Computed values

compound & space group & case & theory & surface energy σ [J/m2] \\
\hline
(30-31) LiScGe surface & P-62m, #189 & - & r2SCAN & 1.30 \\
perfluoromethane (CF4) & I-43m, #217 & (110) face & r2SCAN+rVV10 & 0.07 \\
(011) YTa2O6 surface & Pmc21, #26 & - & r2SCAN & 1.10 \\
(01-12) TlBa2NbO6 surface & R-3m, #166 & - & r2SCAN & 0.77 \\